{"formula": "Ag2CuSiS4", "sg": "I-4, no. 82", "xc": "HSE12s", "N(E) within ~0.2 eV of E_F [states/eV per atom]": 0.730}
{"formula": "V6N2O", "sg": "P-31m, no. 162", "xc": "WC", "N(E) within ~0.2 eV of E_F [states/eV per atom]": 0.734}
{"formula": "AgCuZnPbSe4", "sg": "I-4, no. 82", "xc": "DFT (PBEsol)", "N(E) within ~0.2 eV of E_F [states/eV per atom]": 0.309, "isotropic shear modulus μ (Hill approximation) [GPa]": 16.25, "Young's modulus E in the Hill approximation [GPa]": 44.60, "elastic stiffness constant C11 [GPa]": 71.14, "elastic stiffness constant C12 [GPa]": 52.90, "elastic stiffness constant C13 [GPa]": 51.33}
{"formula": "In2Al3AsBi4", "sg": "R3m, no. 160", "xc": "HSE06 hybrid DFT", "N(E) within ~0.2 eV of E_F [states/eV per atom]": 0.036}
{"formula": "ThSi2-type yttrium disilicide", "sg": "I4_1/amd, no. 141", "case": "uniaxial strain ∥ [100]: +3%", "xc": "r2SCAN+D3(BJ)-ATM+SOC", "N(E) within ~0.2 eV of E_F [states/eV per atom]": 0.436, "strain energy per atom [meV/atom]": 3.321, "uniaxial stress (+ tensile, − compressive) [GPa]": 1.246}
{"formula": "Ti2NbMoN2", "sg": "Imm2, no. 44", "case": "at the lattice parameters of Ti2VMoN2", "xc": "HSE06 hybrid DFT", "N(E) within ~0.2 eV of E_F [states/eV per atom]": 0.320}
{"formula": "Ti4AuZnC2", "sg": "P-6m2, no. 187", "xc": "HSE06 hybrid DFT", "remark": "doubtful: the average over energy may be far from the value at the Fermi level itself, and can even change the other way", "N(E) within ~0.2 eV of E_F [states/eV per atom]": 0.500}
{"formula": "Zr2S", "sg": "P6_3/mmc, no. 194", "xc": "DFT-LDA", "N(E) within ~0.2 eV of E_F [states/eV per atom]": 0.433}